At the DFT (PBE) level, Pd₂LiK₃O₆ [C2/m, monoclinic] shows a net moment of 0.00 μB/atom. At the DFT (PBE) level, NiAs-type VS shows a net moment of 0.00 μB/atom. At the r²SCAN+U level, Nb₂ZrMnO₈ [P2, monoclinic] shows a net moment of 0.00 μB/atom. According to r2SCAN meta-GGA, ZnCd₄ [P-3m1, trigonal] has a net moment of 0.00 μB/atom.